Q: What does PBEsol give for the monoclinic ordered Ge0.5Si0.5O2(010) surface (#14) (thickness t = 8.7 Å)?
A: The CBM depth below vacuum is 5.64 eV.

Task: estimate the HSE06@PBE result for the CuPt-ordered GaP0.5As0.5(11-20) surface (#160) (thickness t = 9.8 Å).
Answer: CBM depth below vacuum 3.99 eV

Task: estimate the LAK result for the (11-20) surface of CdPbSeTe (P3m1) (6.9 Å film).
Answer: CBM depth below vacuum 3.23 eV

Q: What does PBEsol give for the monoclinic AsGa2InP2(010) surface (#8) (thickness t = 8.0 Å)?
A: The CBM depth below vacuum is 4.08 eV.

Q: What does RPBE+D3 give for the (110) face of periclase (MgO) (thickness t = 10.4 Å)?
A: The CBM depth below vacuum is 2.39 eV.
In experiments on MgO (Fm-3m), the electron affinity is 1 eV.

Q: What does HSE06 give for the hexagonal-diamond Ge(11-20) surface (H-capped slab of thickness 10.0 Å)?
A: The CBM depth below vacuum is 3.15 eV.

Q: What does PBE+D3(BJ) give for an isolated sheet of hexagonal ordered GaSe0.5S0.5 (#186) (layer count 2) (remark: doubtful)?
A: The CBM depth below vacuum is 3.73 eV.

Q: What does PBEsol give for the tetragonal MoO4Sr(001) surface (thickness t = 12.2 Å)?
A: The CBM depth below vacuum is 3.55 eV.